Calculated properties

When Ti5Sn3Si in No. 193 is calculated with r2SCAN (remark: metallic, and in good metals electrons carry most of the heat), the B/G is 1.45, the P-wave velocity VP is 6.01 km/s, the S-wave velocity VS is 3.60 km/s, the vm is 3.99 km/s, the θD is 454 K and the κ_min is 1.1 W/m·K.
When Y4NiRh3 in No. 47 is calculated with r2SCAN (remark: metallic, and in good metals electrons carry most of the heat), the B/G is 3.02, the P-wave velocity VP is 4.54 km/s, the S-wave velocity VS is 2.18 km/s, the vm is 2.45 km/s, the θD is 269 K and the κ_min is 0.68 W/m·K.
We ran r2SCAN on Y3RhPt2InGe2 in No. 38 (remark: metallic, and in good metals electrons carry most of the heat) and found that its B/G is 2.55, its P-wave velocity VP is 4.39 km/s, its S-wave velocity VS is 2.22 km/s, its vm is 2.49 km/s, its θD is 274 K and its κ_min is 0.67 W/m·K.
We ran r2SCAN on SrAg2Ga2 in No. 139 (remark: metallic, and in good metals electrons carry most of the heat) and found that its B/G is 3.08, its P-wave velocity VP is 3.64 km/s, its S-wave velocity VS is 1.73 km/s, its vm is 1.95 km/s, its θD is 207 K and its κ_min is 0.51 W/m·K.
When Y2Pt4InAl in No. 164 is calculated with r2SCAN (remark: metallic, and in good metals electrons carry most of the heat), the B/G is 3.17, the P-wave velocity VP is 4.07 km/s, the S-wave velocity VS is 1.92 km/s, the vm is 2.16 km/s, the θD is 239 K and the κ_min is 0.61 W/m·K.
We ran r2SCAN on CuMgScS3 in No. 11 and found that its B/G is 3.35, its P-wave velocity VP is 5.35 km/s, its S-wave velocity VS is 2.47 km/s, its vm is 2.79 km/s, its θD is 317 K and its κ_min is 0.84 W/m·K.
We ran r2SCAN on Y3Pd2In4 in P-6 (remark: metallic, and in good metals electrons carry most of the heat) and found that its B/G is 2.24, its P-wave velocity VP is 4.19 km/s, its S-wave velocity VS is 2.22 km/s, its vm is 2.48 km/s, its θD is 260 K and its κ_min is 0.60 W/m·K.
When Zr6RuO in No. 2 is calculated with r2SCAN (remark: metallic, and in good metals electrons carry most of the heat), the B/G is 1.97, the P-wave velocity VP is 5.48 km/s, the S-wave velocity VS is 3.01 km/s, the vm is 3.36 km/s, the θD is 373 K and the κ_min is 0.89 W/m·K.